amorphous WO₃ with an OH density of 4.1 nm⁻², as a model of native W oxide, reaction O-H* + HfCp2Cl2 → O-Hf(C5H5)2Cl* + HCl (HfCp2Cl2 = dichlorobis(cyclopentadienyl)hafnium), 1.46 nm² cell, gas at 10 Pa by transition-state theory on rev-vdW-DF2//r2SCAN+rVV10 (remark: not checked against measurements; a structure isn't fully relaxed; one patch of a glass that a learned potential made) => activation energy from the local Arrhenius slope for gaseous product desorption at 250 °C 0.46 eV, log10[k_des(product) (s⁻¹)] at 250 °C 10.9
bare Cu(111) surface, Ge atom (in F3Ge; bonded to 3 F, and to Cu of the surface) of reacted GeF4 (split into F3Ge (on Cu) and F (on Cu)), coverage 1.14 per nm² by r2SCAN on r2SCAN+rVV10 geometries (remark: other products may be lower) => atoms-in-molecules (AIM) charge on Ge in the ground state 1.67 e, QTAIM charge of Ge in the presence of the core hole, including the hole's charge 1.87 e, gain in QTAIM electron population of the adsorbate due to the core hole (exaggerates the charge transfer) 0.70
InGaZnO₄ (amorphous, low density, 5.24 g/cm³), Ga atom (neighbours O at 1.82, 1.87, 1.88 and 1.89 Å; nearest metal Zn at 3.10 Å; 2.37 Å from the defect) at interstitial H (charge +1; as a hydroxyl; nearest metals Ga at 2.4 Å, Zn at 2.5 Å, Ga at 2.7 Å, Ga at 3.4 Å and Zn at 3.5 Å) by LAK on r2SCAN geometries (remark: such values missed their lab check; a learned potential made the glass) => C_Q(⁷¹Ga) 11.6 MHz, EFG asymmetry parameter η 0.72
amorphous In-Ga-Zn oxide (In:Ga:Zn = 1:1:2), O atom (bonded to 2 In, 1 Ga and 1 Zn; 2.81 Å from the defect) at an O vacancy holding one H (charge -1; as H on metal; the missing O was bonded to 1 Ga and 2 Zn; nearest metals Zn at 1.6 Å, Zn at 1.9 Å, Ga at 2.0 Å, Zn at 2.9 Å and Ga at 3.3 Å) by r2SCAN meta-GGA (remark: not checked against measurements; a learned potential made the glass; it may ionize in a larger cell; metals trap two of the electrons, and in HSE06 such forms are almost never as stable as charge +1; without the cell's charged background, about 0.2 eV higher per unit of positive charge; with the core hole its sign may differ) => initial-state O 1s core-level binding energy shift relative to the O average in the defect-free film -0.01 eV, initial-state oxygen 1s core-electron binding energy minus that of the same atom without the defect 0.00 eV